Computed values

MnP-type nickel germanide
functional: r2SCAN
electronic density of states near the Fermi level (within about 0.4 eV): 0.318 states/eV per atom

monoclinic YSc2N3 in C2/m
functional: PET-OMat-S (machine-learned potential)
formation energy: -1.9 eV per atom